First-principles data

- ScRu2CoGa4 [R-3m]: r2SCAN+rVV10 theoretical bandgap 0.0 eV
- Cu4NiPt4 [I4/mmm]: PBEsol+DMFT theoretical bandgap 0.0 eV
- MgCdZn3Te5 [Imm2]: DFT (r2SCAN) theoretical bandgap 1.8 eV
- In3Zr [I4/mmm]: MS-B86bl theoretical bandgap 0.0 eV
- WN2 [P6422], (11-20) surface, 9.7 Å film: HISS+SOC theoretical bandgap 0.0 eV
- Co2ErGe2 [I4/mmm]: HSE12s theoretical bandgap 0.0 eV
- Ge2SSeSn2Te2 [Pm]: TASK theoretical bandgap 0.5 eV
- (11-20) AgBaPdZn surface [R3m], 4.5 Å thick film: hybrid DFT (HSE06) theoretical bandgap 0.0 eV
- cubic perovskite BaO3Ti: PBEsol+U theoretical bandgap 2.1 eV; vs measured: band gap = 3.41 eV (thermal gap from high-temperature equilibrium conductivity (above 600 C), conductivity minimum vs PO2)
- CdPbSSe3Zn2 [Pmm2]: BLYP theoretical bandgap 1.1 eV
- (11-20) MgSSe2Zn2 surface [P3m1], 4.0 Å thick film: HSEsol theoretical bandgap 3.6 eV
- BBiO3 [P21/c]: MS-PBEl theoretical bandgap 3.4 eV